DFT results

crystal  system  method  remark  thermodynamic energy threshold E_thr at 0 K [eV]
TiCl3(OH2)⁻ formation by electron attachment to gas-phase TiCl4(OH2) with loss of a neutral chlorine atom  -  ωB97M-V//ωB97X-D3(BJ)  not checked against measurements; far from the other functionals  1.15
gas-phase dissociative ionization e⁻ + GaCl2(OtBu) → GaCl2 + OtBu⁺ (rearranged) + 2 e⁻  -  B2GP-PLYP-D3(BJ)//ωB97X-D3(BJ)  not checked against measurements  9.69
gas-phase dissociative electron attachment e⁻ + GaCl2(Me-amd) → GaCl2 + Me-amd⁻  Me-amd: N,N'-dimethylacetamidinato  PBE0-D3(BJ)//ωB97X-D3(BJ)  not checked against measurements  2.43
the gas-phase dissociative ionization e⁻ + AlF(OH) → Al(OH)⁺ + F + 2 e⁻  -  ωB97M-V//ωB97X-D3(BJ)  not checked against measurements  13.48
dissociative (e,2e) reaction of gas-phase SiFBr3 leading to neutral SiBr3 and the F⁺ ion  -  PBE0-D3(BJ)//ωB97X-D3(BJ)  not checked against measurements  23.55
gas-phase dissociative ionization e⁻ + n-C6H14 → CH3CH2CH2CH2CH2 + CH3⁺ + 2 e⁻  parent molecule: hexane  CCSD(T)//ωB97X-D3(BJ)  -  13.59
the gas-phase dissociative electron attachment e⁻ + CoHF → CoH⁻ + F  -  ωB97M-V//ωB97X-D3(BJ)  not checked against measurements; a ground state's spin is unsure  4.41
gas-phase dissociative ionization e⁻ + GeCl2(NEt2) → GeCl2 + NEt2⁺ (rearranged) + 2 e⁻  -  r2SCAN-D4//ωB97X-D3(BJ)  not checked against measurements  6.48
loss of a neutral B atom on electron ionization of gaseous B(OH2) to leave H2O⁺ and 2 free electrons  -  ωB97M-V//ωB97X-D3(BJ)  not checked against measurements; the neutral has a lower form  12.71
the gas-phase ion-pair formation e⁻ + Mo(iPrCp)H → MoH⁺ + iPrCp⁻ + e⁻  -  r2SCAN-D4//ωB97X-D3(BJ)  not checked against measurements; a ground state's spin is unsure  9.05
gas-phase dissociative ionization e⁻ + Ru(allyl)Br → Ru(allyl)⁺ + Br + 2 e⁻  -  PBE0-D3(BJ)//ωB97X-D3(BJ)  not checked against measurements  10.18
gas-phase ion-pair formation e⁻ + WOCl4(NCMe) → WCl4(NCMe)⁺ + O⁻ + e⁻  NCMe: acetonitrile  PBE0-D3(BJ)//ωB97X-D3(BJ)  not checked against measurements  11.52
gas-phase dissociative electron attachment e⁻ + SiMe(OH)2 → SiMe(OH)⁻ + OH  -  B2GP-PLYP-D3(BJ)//ωB97X-D3(BJ)  not checked against measurements  3.95
gas-phase dissociative ionization e⁻ + BCl(OtBu) → B(OtBu)⁺ (as loosely held pieces) + Cl + 2 e⁻  -  ωB97M-V//ωB97X-D3(BJ)  not checked against measurements  11.25
the gas-phase ion-pair formation e⁻ + MoCl5(SMe2) → MoCl5⁻ + Me2S⁺ + e⁻  -  ωB97M-V//ωB97X-D3(BJ)  not checked against measurements  5.00
electron-impact cracking of MnCl3 gas to MnCl2⁺ + Cl + 2e⁻  -  CCSD(T)//ωB97X-D3(BJ)  not checked against measurements; spin-contaminated  12.37